Computed values

DFT (r2SCAN) predicts that Al4SiC2 in R-3m, #166 has a computed band gap of 0.00 eV.
DFT (r2SCAN) predicts that VCrMn4Co6B6 in Pm, #6 has a computed band gap of 0.00 eV.
DFT (r2SCAN) predicts that SrLaCrRuO6 in P2/c, #13 has a computed band gap of 0.45 eV.
hybrid DFT (HSE06) gives Cd2Zn5Fe2S10 in Pma2, #28 a computed band gap of 1.34 eV.